Calculated properties

Ge with 50% Si, doped with 10^19.85 cm⁻³ Ga, grown at 900 °C; HSE (25% exact exchange in Si, 33% in Ge); EA − EV: 0.0306 eV